At the HSE06-D3(BJ)//r2SCAN+rVV10 level, the reaction Hf(PMe3)* + PMe3(g) → Hf(PMe3)2* at a top Hf atom (originally bonded to 6 F) on HfF4(100) (1.52 nm² cell) (remark: not checked against measurements; a state may be metastable) shows a reaction energy for uptake of the ligand of -0.33 eV. According to rev-vdW-DF2//r2SCAN+rVV10, the reaction YH2* + F* + SiH4(g) → YH3* + SiH3F(g) at a top Y atom (originally bonded to 8 F) on YF3(010) (1.66 nm² cell) (remark: not checked against measurements) has a reaction energy for uptake of the ligand of 1.26 eV. According to r2SCAN+rVV10, the reaction Zr(CH3)2* + F* + Al(CH3)3(g) → Zr(CH3)3* + AlF(CH3)2(g) at a top Zr atom (originally bonded to 6 F) on β-ZrF4(-111) surface (1.80 nm² cell) (remark: not checked against measurements) has a reaction energy for uptake of the ligand of 0.56 eV. At the r2SCAN+rVV10 level, the reaction Ga(OCH3)2* + F* + CH3OH(g) → Ga(OCH3)3* + HF(g) at a top Ga atom (originally bonded to 5 F) on 5-fold site on the GaF3(01-12) surface (2.01 nm² cell) (remark: not checked against measurements; a state may be metastable) shows a reaction energy for uptake of the ligand of 0.56 eV. According to RPBE//r2SCAN+rVV10, the reaction Al(C2H5)2* + F* + C2H6(g) → Al(C2H5)3* + HF(g) at a top Al atom (originally bonded to 4 F and 2 O) on amorphous AlOF (in a rebuilt form of the surface, 1.39 nm² cell) (remark: not checked against measurements; a state may be metastable; one site of one small amorphous model) has a reaction energy for uptake of the ligand of 3.19 eV. According to RPBE//r2SCAN+rVV10, the reaction AlH2* + F* + SiH4(g) → AlH3* + SiH3F(g) at the added Al atom (originally bonded to 5 F) on (01-12) face of α-AlF3 after addition of one AlF3 formula unit (1.92 nm² cell) (remark: not checked against measurements; a state may be metastable) has a reaction energy for uptake of the ligand of 0.98 eV. According to ωB97M-V//r2SCAN+rVV10, the reaction HfBr* + F* + HBr(g) → HfBr2* + HF(g) at a top Hf atom (originally bonded to 6 F) on glassy HfF4 (1.39 nm² cell) (remark: not checked against measurements; one site of one small amorphous model) has a reaction energy for uptake of the ligand of 0.25 eV. According to HSE06-D3(BJ)//r2SCAN+rVV10, the reaction In(CH3)* + F* + CH4(g) → In(CH3)2* + HF(g) at a top In atom (originally bonded to 3 O and 3 F) on In2O3(111) (bixbyite, Ia-3, fluorinated surface, 3.4 F/nm²) (1.78 nm² cell) (remark: not checked against measurements; a state may be metastable) has a reaction energy for uptake of the ligand of 2.92 eV. At the RPBE//r2SCAN+rVV10 level, the reaction Ni(Me2amd)* + H(Me2amd)(g) → Ni(Me2amd)2* + H* (on O) (Me2amd = N,N'-dimethylacetamidinate) at a top Ni atom (originally bonded to 5 O) on clean NiO(100) (1.38 nm² cell) (remark: not checked against measurements; crowded by its periodic images) shows a reaction energy for uptake of the ligand of 0.36 eV. At the r2SCAN+rVV10 level, the reaction Rh* + HCOOH(g) → Rh(HCOO)* + 0.5 H2(g) at the added Rh atom (originally bonded to 3 Rh) on Rh(111) (one adatom) (1.55 nm² cell) (remark: not checked against measurements; its electronic state is in doubt; r2SCAN+rVV10's magnetism here may be an artefact) shows a reaction energy for uptake of the ligand of -1.41 eV. At the rev-vdW-DF2//r2SCAN+rVV10 level, the reaction Ti* + Hacac(g) → Ti(acac)* + H* (on O) at a top Ti atom (originally bonded to 5 O) on clean rutile TiO2(110) surface (1.15 nm² cell) (remark: not checked against measurements; sensitive to the slab's thickness) shows a reaction energy for uptake of the ligand of -1.86 eV. According to HSE06-D3(BJ)//r2SCAN+rVV10, the reaction ScCl2* + F* + HCl(g) → ScCl3* + HF(g) at a top Sc atom (originally bonded to 6 F) on sixfold-coordinated site on ScF3(100) (1.62 nm² cell) (remark: not checked against measurements; a state may be metastable) has a reaction energy for uptake of the ligand of 0.51 eV. According to HSE06-D3(BJ)//r2SCAN+rVV10, the reaction Hf(acnac)* + F* + Hacnac(g) → Hf(acnac)2* + HF(g) (acnac = 4-iminopent-2-en-2-olate) at a top Hf atom (originally bonded to already come out onto the surface, 6.3 Å from its site, and has 6 F) on fluorinated monoclinic HfO2(-111), with 18.3 F per nm² (in a rebuilt form of the surface, 1.31 nm² cell) (remark: not checked against measurements; the surface has many rebuilt forms, and lower ones may exist; the surface is metastable, as it has a lower form) has a reaction energy for uptake of the ligand of -0.96 eV. At the ωB97M-V//r2SCAN+rVV10 level, the reaction La(C2H5)2* + F* + Zn(C2H5)2(g) → La(C2H5)3* + ZnF(C2H5)(g) at a top La atom (originally bonded to 9 F) on LaF3(0001) (1.33 nm² cell) (remark: not checked against measurements; a state may be metastable) shows a reaction energy for uptake of the ligand of 3.32 eV. At the HSE06-D3(BJ)//r2SCAN+rVV10 level, the reaction Al(CF3COO)* + CF3COOH(g) → Al(CF3COO)2* + H* (on O) at a top Al atom (originally bonded to 3 O) on bare amorphous Al2O3 (1.11 nm² cell) (remark: not checked against measurements; one patch of a glass that a learned potential made) shows a reaction energy for uptake of the ligand of -2.88 eV. According to ωB97M-V//r2SCAN+rVV10, the reaction Sn* + F* + SiCl4(g) → SnCl* + SiFCl3(g) at a top Sn atom (originally bonded to 5 O and 1 F) on fluorinated (110)-oriented rutile SnO2 with a surface fluorine concentration of 9.3 atoms nm⁻² (1.29 nm² cell) (remark: not checked against measurements; sensitive to the slab's thickness) has a reaction energy for uptake of the ligand of -0.82 eV. According to rev-vdW-DF2//r2SCAN+rVV10, the reaction Si* + F* + HI(g) → SiI* + HF(g) at a top Si atom (originally bonded to 3 O and 1 F) on a-SiO2 with 4.1 F/nm² (1.45 nm² cell) (remark: not checked against measurements; one patch of a glass that a learned potential made) has a reaction energy for uptake of the ligand of 0.74 eV. According to ωB97M-V//r2SCAN+rVV10, the reaction Ca(acac)* + F* + Sn(acac)2(g) → Ca(acac)2* + SnF(acac)(g) at a top Ca atom (originally bonded to 7 F) on CaF2(111) (1.52 nm² cell) (remark: not checked against measurements; crowded by its periodic images) has a reaction energy for uptake of the ligand of 0.14 eV. At the RPBE//r2SCAN+rVV10 level, the reaction In* + F* + Sn(acac)2(g) → In(acac)* + SnF(acac)(g) at a top In atom (originally bonded to 6 F) on InF3(01-12) (1.17 nm² cell) (remark: not checked against measurements) shows a reaction energy for uptake of the ligand of -0.20 eV. At the r2SCAN+rVV10 level, the reaction Zr(acac)3* + F* + Sn(acac)2(g) → Zr(acac)4* + SnF(acac)(g) at a top Zr atom (originally bonded to already come out onto the surface, 6.4 Å from its site, and has 6 F) on fluorinated monoclinic ZrO2(-111) surface at a F coverage of 18.0 nm⁻² (in a rebuilt form of the surface, 1.33 nm² cell) (remark: not checked against measurements; a state may be metastable; crowded by its periodic images; includes a rearrangement of the surface; the surface has many rebuilt forms, and lower ones may exist; the surface is metastable, as it has a lower form) shows a reaction energy for uptake of the ligand of 0.53 eV. At the ωB97M-V//r2SCAN+rVV10 level, the reaction Zn* + pyridine(g) → Zn(py)* (py = pyridine) at a top Zn atom (originally bonded to 4 F and 1 O) on fluorinated wurtzite ZnO(10-10), with 11.9 F per nm² (1.34 nm² cell) (remark: not checked against measurements; a state may be metastable; the surface is metastable, as it has a lower form) shows a reaction energy for uptake of the ligand of -1.31 eV. According to r2SCAN+rVV10, the reaction Ni(CH3CN)* + CH3CN(g) → Ni(CH3CN)2* at a top Ni atom (originally bonded to 5 Cl) on NiCl2(10-14) (1.44 nm² cell) (remark: not checked against measurements) has a reaction energy for uptake of the ligand of 0.11 eV. At the r2SCAN+rVV10 level, the reaction GaI* + F* + SiI4(g) → GaI2* + SiFI3(g) at a top Ga atom (originally bonded to 3 F and 2 O) on fluorinated β-Ga2O3(010) with 11.6×10¹⁴ F/cm² (1.37 nm² cell) (remark: not checked against measurements; a state may be metastable; the surface is metastable, as it has a lower form) shows a reaction energy for uptake of the ligand of -0.12 eV. At the HSE06-D3(BJ)//r2SCAN+rVV10 level, the reaction MgBr* + F* + HBr(g) → MgBr2* + HF(g) at a top Mg atom (originally bonded to 5 F) on MgF2(110) (1.58 nm² cell) (remark: not checked against measurements; a state may be metastable) shows a reaction energy for uptake of the ligand of 0.14 eV.